Calculated properties

* HfNF [F-43m], (110) surface, 12.7 Å film: HSE06@PBE EA 1.4 eV
* BaCa3Bi4S8F4, sheet: PBE (remark: doubtful) EA 4.5 eV
* (11-20)-oriented ordered Cd0.5Zn0.5S surface [P3m1, no. 156], slab thickness = 5.9 Å: PBE EA 3.9 eV
* YSbI6 [R3, no. 146], sheet, 2-layer: LDA EA 3.8 eV